DFT results

Within r²SCAN, tetragonal CuBe2GaTe4 (No. 82) is found to have an ε_∞ (r2SCAN) of 8.64.

Within r2SCAN+rVV10, YAl3(BO3)3(OH)3 (Cc) is found to have a density of 3.58 g/cc, a decomposition energy (negative if stable) of 32 meV/atom and an atomization energy per atom of 6.18 eV/atom.